compound & space group & case & method & remark & E_f [eV atom⁻¹] \\
\hline
Bi2Sb2S3Te3 & Cm & sheet, 1 layer & PET-OMat-S+D3(BJ) (machine-learned potential) & - & -0.21 \\
ScGaO3 & C2/m & - & PBEsol & doubtful: it includes the strain energy of another functional's geometry & -2.73 \\